compound  space group  system  method  result
In2SbAs  P-4m2  Mg substituting for In, 1 in 16  PET-OMAD-S (machine-learned potential)  substitution energy -0.14 eV
Ti2SnSiO8  I-4m2  -  DFT-PBEsol  volume 10.8 Å³ per atom
TaNbN2  P-6  C substituting for N (next to 2 Nb and 3 Ta), 1 in 18  DFT-PBE  density of states within about 0.4 eV of the Fermi level 0.102 states/eV per atom
(11-20) KSn2AsBr2 surface  P-6m2, hexagonal  6.3 Å slab  DFT-PBE  ionization potential 4.35 eV